r2SCAN meta-GGA run on Zr2Sb (space group I4/mmm), r2SCAN structure finished: ρλ along the a axis at constant λ = 14.0 ×10⁻¹⁶ Ω m², product of bulk resistivity and electron mean free path for current along c, with constant mean free path = 30.7 ×10⁻¹⁶ Ω m², ρλ product (constant mean free path, from the direction-averaged conductivity) = 17.1 ×10⁻¹⁶ Ω m²
r2SCAN ΔSCF on r2SCAN+rVV10 geometries run on a-Si₃N₄ with 4.3 NH₂/nm² and 4.3 NH/nm², surface N atom (bonded to H and Si, and to O of the adsorbate; 0.6 Å below the adsorbate-free surface's top heavy atom) beside adsorbed atomic O, areal coverage of 0.86 per square nanometer (remark: its lab check passed, but had no case like this; one small patch, and a learned potential made the glass; the surface is metastable, as it has a lower form; a bond of the surface opens; less sure, as electrons probably drifted into a level that the hole pulls down) finished: N 1s core-electron binding energy (CEBE) from the adsorbate-free substrate's vacuum level on a scale anchored to one measured line = 403.21 eV, N 1s binding energy shift relative to the substrate peak = 2.19 eV, final-state contribution to the N 1s core-level shift relative to the substrate peak = 0.54 eV
scalar-relativistic CCSD(T) run on isolated neutral Ar–Rh atom pair, lowest potential curve found, separated-atom asymptote set to zero (remark: not checked against measurements) finished: interatomic potential at 0.3 Å = 5728.6 eV, interatomic potential at 0.35 Å = 3957.3 eV, interatomic potential at 0.4 Å = 2748.4 eV, interatomic potential at 0.45 Å = 1972.1 eV, interatomic potential at 0.5 Å = 1455.0 eV, interatomic potential at 0.6 Å = 841.7 eV
r2SCAN meta-GGA run on near-interface oxygen vacancy at SiO₂/4H-SiC(11-20), 0.0 Å into the amorphous SiO2 from interface 1, total charge 0, reaction: Si-Si + H2 → Si-H + H-Si (remark: one path at one site in one model; may include a change elsewhere in the stack; the reactants have a lower arrangement; only H's modes are counted; not checked against measurements) finished: ZPE correction to the forward barrier (H) = 0.008 eV, ΔZPE of the forward barrier for D = 0.006 eV, ΔE_ZPE,rev (H) = -0.115 eV, ΔE_ZPE,rev (D) = -0.081 eV, change in reaction energy due to zero-point energy, for hydrogen = 0.123 eV, reaction-energy shift from zero-point motion for ²H = 0.087 eV
r2SCAN + spin-orbit coupling run on La₁₀Si₈O₃ (space group P6/mmm, hexagonal), relaxed using the r2SCAN functional finished: ballistic-limit conductance per cross-sectional area, current crossing the (0001) plane = 0.203 ×10¹⁵ S/m², ballistic-limit conductance per cross-sectional area, current crossing the (10-10) plane = 0.187 ×10¹⁵ S/m², ballistic-limit conductance per cross-sectional area, current crossing the (11-20) plane = 0.187 ×10¹⁵ S/m², ballistic-limit conductance per cross-sectional area, current crossing the (10-11) plane = 0.212 ×10¹⁵ S/m²
r2SCAN ΔSCF on r2SCAN+rVV10 geometries run on H/Ru(0001) (1 ML, fcc hollow), N atom (in C8H25N4Ti, which has no bond to the surface; bonded to H, 2 C and Ti) of reacted Ti(NMe2)4 (turned into C8H25N4Ti (with H from the slab, with no bond to the surface)), areal coverage of 0.99 per square nanometer (remark: not checked against measurements; other products may be lower; the hole is probably overscreened in this small cell; a charge-transfer final state, so the main line may lie higher) finished: N 1s core-electron binding energy shift (ΔCEBE) referenced to N attached to 2 C and one Ti in gaseous Ti(N(CH3)2)4 after addition of the work function of the surface without adsorbates = 3.02 eV, final-state (screening) part of the N 1s shift (relative to N bonded to 2 C and Ti in gaseous Ti(NMe2)4, after adding the adsorbate-free surface's work function) = -1.19 eV
r2SCAN + spin-orbit coupling run on TaSnS₂ (space group P6₃/mmc, hexagonal), relaxed using the r2SCAN functional finished: ρλ along the a axis at constant λ = 15.0 ×10⁻¹⁶ Ω m², product of bulk resistivity and electron mean free path for current along c, with constant mean free path = 63.6 ×10⁻¹⁶ Ω m², ρλ product (constant mean free path, from the direction-averaged conductivity) = 20.2 ×10⁻¹⁶ Ω m²
scalar-relativistic PBE0 run on isolated neutral O–Ag atom pair, lowest-energy state found, classical scattering from the repulsive branch, as a function of c.m. collision energy (remark: not checked against measurements) finished: transport cross section at 100 eV = 2.76 Å², transport cross section at 300 eV = 1.64 Å², transport cross section at 1000 eV = 0.840 Å², transport cross section at 3000 eV = 0.385 Å²
r2SCAN meta-GGA run on amorphous ternary oxide containing indium and zinc in a mole ratio of 5 to 1, interstitial H (charge +1) (remark: not checked against measurements; a learned potential made the glass; without the cell's charged background, about 0.2 eV higher per unit of positive charge; with the core hole its sign may differ) finished: initial-state O 1s core-level shift (CLS) in binding energy versus the same atoms in the pristine host, averaged first over non-OH O within a 4 Å radius of the defect and then over 8 defect sites = 0.08 eV, minimum over 8 defect sites of the mean initial-state O 1s core-level binding-energy shift of non-hydroxyl O atoms within 4 Å of the defect, relative to the same atoms without the defect = -0.03 eV, initial-state O 1s BE shift (avg. over non-OH O within 4 Å of the defect vs. same atoms without it, max. of 8 sites) = 0.15 eV
RPBE on rescaled r2SCAN geometries run on W (space group Im-3m, cubic), H interstitial (Hᵢ), lowest-energy site, H coordinated by 4 W, relative to gas-phase H₂ finished: heat of solution without zero-point correction = 1.05 eV, energy of dissolution (r2SCAN ZPVE included) = 1.18 eV
optB88-vdW//rev-vdW-DF2 run on tetragonal ZnP₂ (remark: not checked against measurements) finished: ΔG_f at T = 200 °C (harmonic, reference states: solid Zn, black P) = -0.248 eV/atom, ΔG_f at T = 300 °C (harmonic, reference states: solid Zn, black P) = -0.244 eV/atom, ΔG_f at T = 400 °C (harmonic, reference states: solid Zn, black P) = -0.239 eV/atom
LAK on r2SCAN geometries run on amorphous In-Ga-Zn-O (In:Ga:Zn = 5:1:6), Zn atom (bonded to 4 O; 3.81 Å from the defect) at an O vacancy holding one H (charge -1; as H on metal; the missing O was bonded to 2 In and 2 Zn; nearest metals Zn at 1.9 Å, In at 2.1 Å, In at 2.1 Å, Zn at 2.5 Å and In at 3.2 Å) (remark: such values missed their lab check; a learned potential made the glass; it may ionize in a larger cell; metals trap two of the electrons, and in HSE06 such forms are almost never as stable as charge +1; the sign means little, as η is near 1) finished: ⁶⁷Zn quadrupole coupling constant (C_Q) = -22.6 MHz
transition-state theory on rev-vdW-DF2//r2SCAN+rVV10 run on TiN (100), bare, reaction Mo(PhEt)2 → Mo(PhEt)* + PhEt* (Mo(PhEt)2 = bis(ethylbenzene)molybdenum) at a full inhibitor layer of butanethiol (bound by BuSH → C4H9S* + ½ H2; 5.6 per nm²), less one molecule per cell,, in-plane cell area 1.78 nm², pressure of the gas 10 Pa (remark: not checked against measurements; from a constrained structure, not a true saddle; its electronic state is in doubt; the inhibitors move aside, over an unknown barrier; the reference layer relaxed to a lower form; with estimated vibrations) finished: base-10 logarithm of the unimolecular rate constant from the adsorbed state in s⁻¹ at 250 °C = -67.5
r2SCAN+rVV10 run on yttrium and niobium co-doped ZrO₂, antipolar orthorhombic phase (Pbca), at 6.25% and 6.25% of cation sites, respectively, zero external stress, random alloy modelled by one Zr₂₈Y₂Nb₂O₆₄ SQS finished: effective coordination number around O = 3.4, mean bond length at O sites = 2.144 Å
rev-vdW-DF2 on r2SCAN+rVV10 geometries run on non-crystalline Al₂SiO₅, reaction Si-O + H2O → Si-OH + H-O of one molecule with one Si-O bond, single site chosen for a low-energy product: bond length 1.61 Å, Si under attack bound to 4 O, departing O bound to 1 Si and 1 Al with a bond angle of 113° (remark: the same calculation in r2SCAN+rVV10 missed its lab check on reaction energies; a learned potential made the glass; other bonds change too; the search is unsure in glasses with a metal) finished: energy change on reaction, starting from the free gas and the gas-free glass (negative when favoured) = -0.83 eV
HSE06 hybrid DFT run on V_O in a-In-Ga-O (In:Ga = 3:1), number of atoms: 180, sample index: 7, Fermi level: CBM, reference: ½O₂ (remark: a learned potential made the glass; not checked against measurements) finished: formation plus migration energy for long-range diffusion, from the lowest-energy site, charge state +2 = 2.76 eV
ωB97M-V/C-PCM//B3LYP-D4 run on breaking of the In-N bond in a cluster model of InN, In(OH)₂(H₂O)-NHIn(OH)₂(H₂O), on reaction with HF in the aqueous phase, extra explicit waters: 3, etchant: 1 M, path: new group binds to the metal first (remark: this method missed its lab check; includes the metal's uptake of water; the metal may hold too few waters; forms with a further bridge, which can be much lower, were left out) finished: ΔG_RC relative to isolated reactants (T = 25 °C) = -66.5 kJ mol⁻¹, activation free energy from the separated reactants to the first transition state (In–F bond formation) at 25 °C = -41.8 kJ mol⁻¹, intermediate free energy referenced to the free reactants (bond not yet broken, entering group other than water bonded to the metal, 25 °C) = -84.9 kJ mol⁻¹, ΔG‡ of the second TS (In–N scission with H transfer, 25 °C) measured from the separated reactants = -1.7 kJ mol⁻¹, product-complex free energy at 25 °C, referenced to the free reactants = -64.5 kJ mol⁻¹
r2SCAN+rVV10 run on ferroelectric Pca2_1 HfO₂(001) film sandwiched between C-terminated TaC(111) electrodes under short-circuit conditions, 8 cation planes thick, rock-salt TaC strained to fit the film, single domain, polarization counted from cubic fluorite, planes counted from the interface that the polarization points away from (remark: not checked against measurements; an electrode reconstructed; an interface reacted) finished: average Bader charge of the cations in cation plane 7 = 2.65 e, average Bader charge of the cations in cation plane 8 = 2.51 e
LAK on r2SCAN geometries run on low-density a-InGaZnO₄ model with ρ = 5.53 g·cm⁻³, In atom (neighbours O at 2.04, 2.04, 2.07, 2.25 and 2.33 Å; nearest metal In at 3.08 Å; 3.67 Å from the defect) at an O vacancy (charge +1; the missing O was bonded to 2 In and 1 Ga; nearest metals Ga at 1.3 Å, In at 1.9 Å, In at 2.7 Å, Ga at 3.3 Å and Zn at 3.6 Å) (remark: not checked against measurements; a learned potential made the glass; the isotropic part lacks core polarization; this form is never the stable one in HSE06) finished: A_iso(¹¹⁵In) = 126 MHz, ¹¹⁵In hyperfine coupling tensor principal component (smallest in magnitude) = 123 MHz, principal hyperfine parameter A_ii of ¹¹⁵In (second largest in magnitude) = 123 MHz, ¹¹⁵In hyperfine interaction along the principal axis of strongest coupling = 133 MHz
LAK on r2SCAN geometries run on amorphous In-Ga-Zn oxide (In:Ga:Zn = 2:2:1), O atom (bonded to 1 In, 1 Ga and 2 Zn; 3.81 Å from the defect) at interstitial H (charge -1; as H on metal; nearest metals Ga at 1.7 Å, Zn at 1.8 Å, Zn at 2.7 Å, Ga at 3.0 Å and Ga at 3.1 Å) (remark: such values missed their lab check; a learned potential made the glass; usually not the lowest form at this charge) finished: ¹⁷O C_Q = 4.30 MHz
rev-vdW-DF2 run on AlCl₃/Ir(111) adsorption system (remark: this method missed its lab check) finished: adsorption energy, with more negative values meaning stronger binding = -2.06 eV, formation energy relative to Al(s), HCl(g) and H₂(g) = -5.06 eV
r2SCAN-D4//ωB97X-D3(BJ) run on dissociation of an isolated SiFClBrI molecule into SiClBrI and F⁻ upon capture of a free electron (remark: not checked against measurements) finished: thermodynamic energy threshold E_thr at 0 K = 2.92 eV
PBE0-D3(BJ)//ωB97X-D3(BJ) run on gas-phase ion-pair formation e⁻ + nPrOH → nPr⁺ (rearranged) + OH⁻ + e⁻, parent molecule: 1-propanol (remark: not checked against measurements) finished: thermodynamic energy threshold E_thr at 0 K = 9.47 eV
r2SCAN + spin-orbit coupling + Boltzmann transport with a constant mean free path run on InRhLi₂ (space group F-43m, cubic), relaxed using the r2SCAN functional (remark: not checked against measurements) finished: transverse ordinary magnetoresistance Δρ/ρ_0 (three-axis mean, B × mean free path = 100 T·nm) = 0.54 %, transverse ordinary magnetoresistance Δρ/ρ_0 (three-axis mean, B × mean free path = 1000 T·nm) = 21 %, longitudinal orbital magnetoresistance Δρ/ρ at Bℓ = 100 T nm, averaged over three axes = 0.17 %, longitudinal orbital magnetoresistance Δρ/ρ at Bℓ = 1000 T nm, averaged over three axes = 5.0 %
ωB97M-V/SMD//B3LYP-D4 with no outer waters run on Ru(C₇H₆N₂)(H₂O)₅³⁺ (aq), octahedral, doublet, ligand bound by 1 ring N, protonated at ring N; ligand, in any protonation state: benzimidazole finished: energy of the highest occupied molecular orbital = -9.188 eV, E_LUMO (possibly a diffuse state) = -1.911 eV, solvation energy from a continuum solvent model = -1750.3 kJ mol⁻¹, electric dipole moment μ (centre-of-mass origin) = 19.10 D
RPBE + defect scattering theory run on AlPt (space group P2₁3, cubic), Al vacancy (V_{Al}) (remark: not checked against measurements; only the initial slope, as a whole at.% may add far less; spin-orbit coupling would change it) finished: specific residual resistivity (dilute limit) = 108 μΩ cm per at.%
rev-vdW-DF2 on r2SCAN+rVV10 geometries run on a-BN with sp² hybridization, one HF molecule, guest in the most stable position of one cell, its centre 2.72 Å from the nearest atom of the empty glass, nearest guest–host pair H–N at 1.74 Å (remark: not checked against measurements; the glass is a bond-switching model; for the intact gas, which may also react with the glass) finished: E(host + dissolved gas) − E(host) − E(free gas) = -0.73 eV
PBEsol on r2SCAN geometries run on HfN (space group Fm-3m), Hf migration by the vacancy mechanism, self-diffusion (remark: not checked against measurements; activation energies built on it missed their lab check) finished: activation energy for migration in three dimensions = 4.90 eV
r2SCAN on r2SCAN+rVV10 geometries run on H-terminated Si(100)-(2×1) (one H per dimer atom), surface Si atom (bonded to H and 2 Si, and to O of the adsorbate; 0.1 Å above the adsorbate-free surface's top heavy atom; one of 2 alike) beside reacted H2O2 (split into O (on Si) and H2O (with no bond to the surface)), areal coverage of 0.85 per square nanometer (remark: other products may be lower) finished: Q_Bader of Si (ground state) = 1.48 e, final-state Bader charge of Si, including the core-hole charge = 0.49 e
r2SCAN with HSE06 band edges run on 4H-SiC (space group P6₃mc, hexagonal), substitutional Re impurity at the Si site (Re_{Si}), at the 2b Wyckoff position, CN = 4 (C), d_avg = 1.89 Å, growth conditions most favourable for incorporation, Δμ(Re) = -0.13 eV, Δμ(Si) = -0.59 eV, zero = pure element (remark: an unsure finite-size correction; not checked against measurements) finished: formation energy in the +3 charge state with the Fermi level at the valence band maximum = 1.95 eV
binary-encounter-Bethe (BEB) theory on Hartree-Fock orbitals with an ωB97M-V threshold run on gaseous AlMe(OH)2, name: dihydroxo(methyl)aluminium (remark: not checked against measurements) finished: maximum total EI cross section = 8.91 Å², electron energy at the ionization cross section maximum = 82 eV
r2SCAN+rVV10 run on AlMe2(OiPr) adsorbed on amorphous SiO2 with 4.1 Si-CH3 per nm², 0.69 intact molecules per nm² (remark: one small patch, and a learned potential made the glass) finished: d_min(Al_ads-O_surf) = 1.85 Å, d_min(O_ads-Si_surf) = 1.76 Å, maximum adsorption-induced Al–O bond length change = 0.152 Å, maximum adsorption-induced C–O bond length change = 0.051 Å, maximum adsorption-induced Al–C bond length change = -0.017 Å